Calculated properties

With PBEsol, we obtain for the (101) surface plane of LaCr2P2 (I4/mmm, tetragonal) (10.7 Å thin film) (remark: doubtful) a mean nearest-neighbour distance of 2.434 Å, a geometric slab thickness excluding atomic radii of 9.686 Å and a shortest interatomic distance of 2.288 Å.

With SCAN+rVV10, we obtain for the (110) surface plane of RuPdP (F-43m, cubic) (5.9 Å thin film) a work function Φ of 5.00 eV.

With r2SCAN, we obtain for the (010) surface of RbAgHgSe2 (C2/m) (4.4 Å film) a mean nearest-neighbour distance of 2.651 Å, a geometric slab thickness excluding atomic radii of 4.785 Å and a shortest interatomic distance of 2.460 Å.

With HSE06, we obtain for Ti substituting for Sb in Na2ScSbTe4 (P2/m) (1 in 4) (remark: doubtful) a computed maximum gap around the Fermi energy of 1.605 eV and a computed occupied-unoccupied gap of 1.605 eV.

Calculations on Hf2S (P-3m1) with PBEsol yield a bulk modulus B_0 of 145 GPa.

Calculations on Mn(Pt) (site 2 of 2) in CoPt3Ni4 (P4/mmm, tetragonal) (dopant: Mn, 16.7%) with r2SCAN+rVV10 yield an electronic DOS in a window of about ±0.4 eV centered on the Fermi energy of 0.928 states/eV per atom, a spin polarization near the Fermi level of -59.34 %, a net spin magnetization integrated over the cell of 15.89 μ_B and a largest on-site spin moment of 3.914 μ_B.

Calculations on neutral Li(i) in La2Y3LuO9 (P3m1, trigonal) (45-atom host supercell, chemical potentials taken from the elemental phases) with r2SCAN+D3(BJ)-ATM (remark: doubtful: it includes the strain energy of another functional's geometry) yield a formation enthalpy of 1.71 eV.

With r2SCAN, we obtain for the (110) surface plane of YSc8 (I4/mmm, tetragonal) (20.7 Å thin film) a mean nearest-neighbour distance of 3.212 Å, a geometric slab thickness excluding atomic radii of 18.51 Å and a shortest interatomic distance of 3.136 Å.

Calculations on Ti4Nb3Pt2 (P-3m1) with PBEsol yield an electronic DOS in a window of about ±0.4 eV centered on the Fermi energy of 0.721 states/eV per atom.

Calculations on K2CrOF5 (C2/c, monoclinic) with r2SCAN yield a unit-cell edge length a of 8.470 Å, a lattice parameter b of 7.780 Å and a lattice parameter c of 8.190 Å.

With rev-vdW-DF2, we obtain for TaNbMo2S7Se (Cm, monoclinic) an electronic DOS in a window of about ±0.4 eV centered on the Fermi energy of 0.516 states/eV per atom and a mixing energy relative to Ta2Mo2S7Se and Nb2Mo2S7Se in the Cm structure of 0.824 meV/atom.

With r2SCAN+D3(BJ), we obtain for a freestanding sheet of cadmium diiodide (P-3m1, trigonal) (1 monolayer) a computed electronic band gap of 2.93 eV. Experiment gives bulk CdI2 (phase not stated) a band gap of 3.5 eV.